Computed values

Calculations on LiCa3AsO6 in R-3c (element: Ca) with a learned potential, harmonic, on a structure that the potential relaxed and DFT didn't yield a lowest Γ-point optical phonon frequency from a machine-learned potential (negative if imaginary) of 171 cm⁻¹, a ML-potential frequency of the top Gamma-point phonon excluding the LO shift of 726 cm⁻¹, a lowest vibrational wavenumber among modes that double the unit cell (machine-learned force field, negative when imaginary) of 110 cm⁻¹, a largest imaginary phonon frequency from a machine-learning potential (given as negative, 0 if none) of 0 cm⁻¹, an upper limit of the phonon spectrum predicted by an ML potential of 756 cm⁻¹ and a first moment of the normalised phonon DOS from a machine-learned potential of 368 cm⁻¹.
Calculations on Ca3MgGe5O14 in P321 with a learned potential, harmonic, on a structure that the potential relaxed and DFT didn't yield a lowest Γ-point optical phonon frequency from a machine-learned potential (negative if imaginary) of 74 cm⁻¹, a ML-potential frequency of the top Gamma-point phonon excluding the LO shift of 871 cm⁻¹, a lowest vibrational wavenumber among modes that double the unit cell (machine-learned force field, negative when imaginary) of 56 cm⁻¹, a largest imaginary phonon frequency from a machine-learning potential (given as negative, 0 if none) of 0 cm⁻¹, an upper limit of the phonon spectrum predicted by an ML potential of 921 cm⁻¹ and a first moment of the normalised phonon DOS from a machine-learned potential of 400 cm⁻¹.